Calculated properties

Calculations on tetragonal FeCu₂Ga [P4/mmm, No. 123] with DFT (r2SCAN) (remark: doubtful) yield an element-resolved orbital moment for the most magnetic element of 0.041 μ_B.